Simulation summary

1T-HfS2 (P-3m1), at 4 GPa | HSE06+D3 | change in volume: -10.34 %